Simulation summary

Crystal & System & Functional & Remark & Result \\
\hline
the reaction IrCp(CO)2* → Ir(CO)2* + (Cp)* on Ir(111) precovered with 3.7 NH per nm² & 1.61 nm² cell & harmonic transition-state theory on r2SCAN+rVV10//rev-vdW-DF2 & the same calculation in rev-vdW-DF2 missed its lab check on clean surfaces' barriers; the layer has a lower arrangement that the search missed; the search may have missed a lower arrangement of the layer; may be too fast, as any rise to the separated fragments isn't counted & log10 of the reaction probability per collision from the gas (300 °C, if the layer doesn't block it) 0.0 \\
a-In–Ga–Zn–O with cation ratio In:Ga:Zn = 1:3:2 & metal atom (of those within 4 Å) whose 1s level changes most at an O vacancy (charge +2) & HSE06 ΔSCF on r2SCAN geometries & not checked against measurements; a learned potential made the glass; without the cell's charged background, about 0.2 eV higher per unit of positive charge; some sites include a lasting rearrangement of the glass & core-level Zn 2p binding-energy shift (relative to its element's mean in the defect-free film, mean over 13 sites where that is Zn) 0.34 eV; core-level Zn 2p binding-energy shift (relative to its element's mean in the defect-free film, lowest of 13 sites where that is Zn) -0.57 eV; core-level Zn 2p binding-energy shift (relative to its element's mean in the defect-free film, highest of 13 sites where that is Zn) 1.27 eV; core-level Zn 2p binding-energy shift (relative to its element's mean in the defect-free film, mean over the 4 sites where it's bonded to 3 O) 0.83 eV; core-level Zn 2p binding-energy shift (relative to its element's mean in the defect-free film, mean over the 7 sites where it's bonded to 4 O) 0.05 eV \\
adsorbate-free anatase TiO2(101) & ordered monolayer of the alcohol C10H5F17O (R-OH → RO* + H*, R = 1H,1H,2H,2H-perfluorodecyl, H* on a surface anion), 2.58 molecules per nm², 1 per cell & rev-vdW-DF2 & this kind of calculation missed its lab check; such tilts were far too large; protons moved, so the layer isn't quite the equation's product & tilt of the tails from the surface normal 52 degrees \\
amorphous ZrF4 & top Zr atom (originally bonded to 6 F) carrying 3 NMe2 (the surface has 3 F fewer), 1.39 nm² cell & r2SCAN+rVV10 & a state may be metastable; one site of one small amorphous model & Bader charge of the Zr atom 2.52 e; total Bader charge of the ligands -1.44 e; outward displacement of the Zr atom 0.76 Å; length of the Zr atom's shortest bond to the surface 2.16 Å; number of the Zr atom's remaining bonds to the surface 3 \\